crystal & symmetry & system & theory & remark & result \\
\hline
ScBi2S4Br & C2/m & Cl substituting for Br, 1 in 6 & hybrid DFT (HSE06) & - & lattice parameter a 12.69 Å; b lattice parameter 3.827 Å; length of lattice vector c 9.632 Å; avg. dopant–NN distance (14 neighbors) 3.680 Å; ΔV_atom/V_atom -0.479 % \\
monoclinic Ca2Ge3O8(110) surface & C2/m & 10.3 Å film & DFT (LDA) & - & conduction band minimum below the vacuum level 3.8 eV \\
monoclinic CdGeO3(001) surface & C2/c & 10.5 Å film & DFT (LDA) & - & valence band maximum below the vacuum level 6.8 eV \\
orthorhombic As5Ca2Ir8La2P3 & Imm2 & - & DFT (r2SCAN) & doubtful: the cell and its end members may not have kept one structure & mixing energy relative to CaLaIr4P4 and CaLaIr4As4 in the P4/mmm structure -12.16 meV per atom \\